crystal	space group	system	theory	remark	result
OH-covered SiO₂ (101) surface (α-cristobalite model) with 4.9 (Si-O)3Si-OH groups per nm²	-	etch step (*O)2SiF2 + H(g) → (*O)SiHF2 + *O• (H• breaking the Si-O back bond, from the Si side; once the site has reacted with 1 HF), periodic surface cell, 1.63 nm² in area	RPBE//r2SCAN+rVV10	r2SCAN+rVV10 missed its lab check on barriers; semilocal DFT tends to lower or remove radicals' barriers	activation barrier (from the adsorbed state) 1.85 eV; transition-state energy (relative to the separated reactants) 1.93 eV; reverse barrier 0.51 eV; overall barrier (largest rise from any state to a later one) 1.93 eV
N1 Ta1	P-6m2	vacancy-mediated Ag diffusion, substituting for Ta, as a complex with a vacant Ta site	r²SCAN	not checked against measurements; activation energies built on it missed their lab check	migration barrier (within the (001) plane) 3.24 eV; upper bound on the migration barrier (in all three dimensions) 4.62 eV; top of the highest hop in which the guest moves (above the lowest guest-vacancy pair) 1.61 eV
H-passivated 4H-SiC(0001)	-	reaction SiH3(g) + H* → SiH4(g) (abstraction by a radical) at a surface Si atom, slab model with a 0.98 nm² lateral cell	RPBE//r2SCAN+rVV10	r2SCAN+rVV10 missed its lab check on barriers; a barrierless path may exist	activation barrier (from the adsorbed state) 0.18 eV; transition-state energy (relative to the separated reactants) 0.24 eV; reverse barrier (from the adsorbed products) 0.36 eV; overall barrier (largest rise from any state to a later one, desorption included) 0.24 eV
Rh	Fm-3m	freestanding (110) thin film (t = 0.94 nm), 7 atomic layers thick, [1-10] transport direction, T = 300 K	RPBE on rescaled r2SCAN geometries	not checked against measurements; functionals differ widely on its moments	ballistic conductance per width 22.1 G₀/nm; ballistic conductance per cross-sectional area 1.79 ×10¹⁵ S/m²; ratio to the bulk's ballistic conductance per area 0.793; ratio to the bulk's conductivity (at the same constant relaxation time) 0.578
gaseous (cyclopentadienyl)tris(dimethylamido)titanium (TiCp(NMe2)3)	-	N atom (bonded to 2 C and Ti; one of 3 alike), in the isolated-molecule limit	r2SCAN ΔSCF on r2SCAN+rVV10 geometries	-	core-level N 1s binding energy (from the vacuum level, calibrated to one measured line) 402.82 eV; core-level N 1s binding-energy shift (relative to N bonded to 3 H in gaseous NH3) -2.70 eV; initial-state part of the N 1s shift (relative to N bonded to 3 H in gaseous NH3) -0.16 eV; final-state (screening) part of the N 1s shift (relative to N bonded to 3 H in gaseous NH3) -2.54 eV
pristine Cu₂O(111) surface	-	ligand transfer O* + SF4 → O-SF3* + F*, which hands F to a top Cu atom (originally bonded to 1 O), periodic surface cell, 1.24 nm² in area	HSE06-D3(BJ)//r2SCAN+rVV10	not checked against measurements; a barrierless path may exist; its electronic state is in doubt; much of the barrier may be the way back from a partly reacted state; other bonds change too	reverse barrier 1.72 eV
Al1 N1	-	substitutional Au on the Al site (Au_Al), defects of charge -2 at 1×10²⁰ cm⁻³, no scattering by free electrons or holes, mean over crystal directions	r2SCAN + T-matrix and Boltzmann transport	this method missed its lab check on dopants that give free carriers; the defect's scattering is probably a little low; may not be converged in the phonon mesh; rough, as an atom is too loosely held to be harmonic	lattice thermal conductivity at 300 K (free paths limited by boundaries to 20 nm) 26.8 W/(m K); lattice thermal conductivity at 300 K (free paths limited by boundaries to 100 nm) 54.8 W/(m K); lattice thermal conductivity at 300 K (free paths limited by boundaries to 1000 nm) 89.9 W/(m K)
As1 Ga1	-	native As interstitial (Asᵢ), charge 0, spin 1/2, about Cs symmetry, nucleus: Ga with 4 As at 2.44 to 2.46 Å, 5.6 Å from the atom with the most spin, mean of 2 alike	HSE	-	net spin on the atom (in its Voronoi cell) 0.014 electrons; net s spin on the atom (in its PAW sphere) 0.002 electrons; net p spin on the atom (in its PAW sphere) 0.009 electrons; net d spin on the atom (in its PAW sphere) 0.001 electrons
Si	-	Ge–Zn defect pair (Ge_Si–Zn_Si), charge +1, spin 3/2, about C3v symmetry, nucleus: Si with 4 Si at 2.35 to 2.36 Å, 3.82 Å from the atom with the most spin, mean of 3 alike	DD-PBE0 on HSE06 geometries	the ground state is unsure; probably depends on the cell's size; sensitive to the k-mesh; the isotropic part lacks core polarization	isotropic ²⁹Si hyperfine coupling a -0.21 MHz; axial ²⁹Si hyperfine coupling b (A∥ = a + 2b) -1.26 MHz
C in place of one Mo atom 0.7 Å below the stepped Mo(321) surface	-	C relaxes off the site	rev-vdW-DF2	this method missed its lab check on pure metals; metastable, as a structure with a displaced host atom lies lower	substitution energy (C taken from gaseous CH4 minus 2 H2, Mo returned to solid Mo) 2.12 eV; segregation energy (from the like site 4.0 Å deep, negative if this site is favored) -1.53 eV
antipolar orthorhombic (Pbca) ZrO2 with Al on 6.25% of the cation sites, compensating vacancies on 1.56% of the O sites and uncompensated vacancies on 3.12% of the O sites	-	stress-free, one quasi-random Zr30Al2O61 cell	r2SCAN+rVV10	some Bader basins have no nucleus	mean Bader charge of Al 2.59 e; mean Bader charge of Zr 2.61 e; mean Bader charge of O -1.36 e
β-Si₃N₄	P6₃/m	Mg–vacancy defect pair (Mg_Si–V_N), charge 0, spin 1/2, on the N site with 3 Si at a mean 1.73 Å, about Cs symmetry, nucleus: N with 3 Si at 1.69 to 1.76 Å, 3.76 Å from the atom with the most spin, mean of 2 alike	HSE	this charge is never the stable one	net p spin on the atom (in its PAW sphere) 0.019 electrons
interstitial O in non-crystalline In-Ga oxide of metal ratio In:Ga = 1:2	-	site with a peroxide configuration at q = 0, O–Ga and O–In bonds of 1.95 and 2.36 Å on one O and 1.91 and 2.17 Å on the other, respectively	HSE	a learned potential made the glass; not checked against measurements, and a related check on crystals missed; a single hole may be bound too weakly; one site in one model; includes a lasting rearrangement of the glass	effective correlation energy U -0.32 eV
gas-phase dissociative ionization e⁻ + ScCl2(OiPr) → ScCl2⁺ + OiPr + 2 e⁻	-	-	PBE0-D3(BJ)//ωB97X-D3(BJ)	not checked against measurements	thermochemical threshold energy at 0 K 12.09 eV
germanium (100)-(2×1) with a single chlorine on each dimer atom	-	etch step H(g) → H (on its neighbour Ge), with the surface's Ge-Ge parted (the first reaction of H• near the Ge-Ge back bond of (*Ge)2GeCl2; once the site has reacted with 1 Cl2), periodic surface cell, 1.28 nm² in area	RPBE//r2SCAN+rVV10	r2SCAN+rVV10 missed its lab check on barriers; a lower path may exist; another bond may react more easily; includes the strain of a crowded layer; semilocal DFT tends to lower or remove radicals' barriers; the saddle may be that of another motion	activation barrier (from the adsorbed state) 0.09 eV; transition-state energy (relative to the separated reactants) 0.19 eV; reverse barrier 1.15 eV; overall barrier (largest rise from any state to a later one) 0.19 eV
SiHCH₃ on the Sc/Si-terminated ScSi(010) surface (c < a < b setting)	-	-	optB88-vdW//rev-vdW-DF2	the same calculation in rev-vdW-DF2 missed its lab check	formation energy (against CH4(g), SiH4(g) and H2(g)) -0.36 eV
a-Ru₆₅C₃₅	-	liquid-quenched	GGA-PBEsol	some light atoms bonded to each other; not fully relaxed; a learned potential made the glass	shortest distance from C to the nearest C 1.40 Å; shortest distance from C to the nearest Ru 1.90 Å; shortest distance from Ru to the nearest Ru 2.35 Å
HfO2	Pca21	vacancy of Hf, charge -3, spin 1/2, about C1 symmetry, nucleus: O with 4 Hf at 2.16 to 2.27 Å and 1 O at 2.20 Å, 2.2 Å from the atom with the most spin	PBEsol on HSE06 geometries	this charge is never the stable one; the electron may be partly the host's own	isotropic ¹⁷O hyperfine coupling a -39.9 MHz; axial ¹⁷O hyperfine coupling b (A∥ = a + 2b) -34.4 MHz; quadrupole coupling eQVzz/h of ¹⁷O -3.04 MHz; net spin on the atom (in its Voronoi cell) 0.213 electrons
isolated neutral Tl–Bi atom pair	-	lowest-energy state found, classical scattering from the repulsive branch, as a function of c.m. collision energy	scalar-relativistic Hartree-Fock	not checked against measurements	momentum-transfer cross section (at 100 eV) 6.42 Å²; momentum-transfer cross section (at 300 eV) 4.31 Å²; momentum-transfer cross section (at 1000 eV) 2.57 Å²; momentum-transfer cross section (at 3000 eV) 1.47 Å²
the aqueous cleavage of the B-O bond of [BF2(OH)-OH]⁻ by HF	-	3 further explicit waters, etchant at 1 mol/L, dissociative path	ωB97M-V/SMD//B3LYP-D4	this method missed its lab check; the change with temperature is unreliable; rough, as its top isn't a saddle	Gibbs energy barrier at 80 °C (largest rise from the reactants or any minimum reached first) 69.8 kJ/mol; log10 of the Eyring rate per bond in s⁻¹ (80 °C, 1 mol/L of etchant) 2.5
N on O's site in amorphous In-Ga-Zn oxide (In:Ga:Zn = 1:2:1)	-	at an O site originally bonded to Ga at 1.84 Å, Zn at 1.88 Å, Ga at 1.88 Å	r²SCAN	a learned potential made the glass; not checked against measurements, and a related check on crystals missed; a single hole may be bound too weakly; one site in one model; may include the glass's own relaxation	effective correlation energy U -0.31 eV
dissociation of adsorbed C₂H₆ into adsorbed C₂H₅ and H on Ru(10-15)	-	-	r2SCAN+rVV10//rev-vdW-DF2	the same calculation in rev-vdW-DF2 missed its lab check	activation barrier from the adsorbed reactant 0.40 eV; energy of the transition state relative to the gas-phase reactant -0.25 eV
the reaction ring-C6* → chain-C6* on Al-terminated θ-CuAl2(001)	-	chain-C6: a chain of bare carbon atoms, ring-C6: a ring of bare carbon atoms	r2SCAN+rVV10//rev-vdW-DF2	the same calculation in rev-vdW-DF2 missed its lab check; the surface itself rearranges	activation barrier from the adsorbed reactant 1.27 eV
perovskite SrTiO3 with 2 Y for Sr and 1 Sr vacancy in 8 formula units	-	lowest arrangement found, stress-free, space group Pmm2	r2SCAN+rVV10	not checked against measurements	mean bond length of Sr 2.684 Å; shortest bond of Sr 2.461 Å; effective coordination number of Sr 10.5; largest displacement of Sr from its ideal site 0.14 Å; mean bond length of Y 2.384 Å; shortest bond of Y 2.358 Å